With r2SCAN meta-GGA, we obtain for tetragonal Rh2CoSb (No. 139) a formation energy of -0.24 eV/atom.
Calculations on cubic Li3Ga (No. 225) with r2SCAN meta-GGA yield a formation energy of -0.21 eV/atom.
With r2SCAN meta-GGA, we obtain for Li3MnSb2 (Ibam) a formation energy of -0.53 eV/atom.
Calculations on cubic Rb2CaCdBr6 (No. 225) with r2SCAN+rVV10 yield a formation energy of -1.79 eV/atom.
Calculations on tetragonal BaFe2HgAs2 (No. 99) with r2SCAN meta-GGA yield a formation energy of -0.52 eV/atom.
Calculations on Sr2CuPdO4 (I-42m) with DFT (PBE) yield a formation energy of -1.65 eV/atom.
Calculations on triclinic CsTlSn2Te6 (No. 1) with r2SCAN+rVV10 yield a formation energy of -0.39 eV/atom.
Calculations on hexagonal Sc6TiIn (No. 187) with DFT (PBE) yield a formation energy of -0.08 eV/atom.
With r2SCAN+D3, we obtain for Sr2BiI2 (R-3m) a formation energy of -1.47 eV/atom.
Calculations on rhombohedral MgCrNb2O6 (No. 146) with r2SCAN meta-GGA yield a formation energy of -2.58 eV/atom.
With DFT (PBE), we obtain for monoclinic CuCr2S4 (copper thiochromite) (No. 11) a formation energy of -0.45 eV/atom.
Calculations on rhombohedral BeCN2 (No. 160) with HSE06+D3 yield a formation energy of -0.41 eV/atom.
With r2SCAN+rVV10, we obtain for monoclinic Na2PdBr4 (No. 14) a formation energy of -1.17 eV/atom.
Calculations on tetragonal Na2Cd2O3 (No. 109) with r2SCAN meta-GGA yield a formation energy of -1.33 eV/atom.
With DFT (PBE), we obtain for hexagonal HfTaB4 (No. 191) a formation energy of -0.84 eV/atom.
With r2SCAN meta-GGA, we obtain for tetragonal BaPbTi2O6 (No. 107) a formation energy of -2.97 eV/atom.